Computed values

r2SCAN+rVV10 gives Sm₅TlSi₂ (I4/mcm) a density of 7.77 g/cm^3, an energy relative to the most stable decomposition products of -20 meV/atom and a total density of states (TDOS) at E_F of 0.80 per eV per atom. r2SCAN predicts that Cu₂VBr₅ (Cm) has a density of 4.76 g/cm^3, an energy relative to the most stable decomposition products of 23 meV/atom, a cohesive energy of the solid of 3.14 eV atom⁻¹ and a total density of states (TDOS) at E_F of 0.45 per eV per atom.